With PBE0@PBE, we obtain for a (11-20)-oriented trigonal GaAl2As3 surface [P3m1] (thickness t = 8.0 Å) an electron affinity χ of 3.55 eV.
With r2SCAN, we obtain for rhombohedral Ag2Nb4O11 [R3c] a ΔH_f of -2.47 eV/atom.
With PBE, we obtain for a (010)-oriented orthorhombic HFeSe2 surface [Pnnm] (thickness t = 5.9 Å) a separation of the closest pair of atoms of 1.525 angstrom.
Calculations on monoclinic Ga5PN3As [Cm] with PBE yield a ρ_calc of 5.372 g/cc, an average nearest-neighbour interatomic distance of 2.069 angstrom, a lattice parameter a of 11.76 angstrom, a b-axis lattice constant of 3.515 angstrom, a c-axis lattice parameter of 8.600 angstrom and an angle between the a and c axes of the conventional cell of 120.3 deg.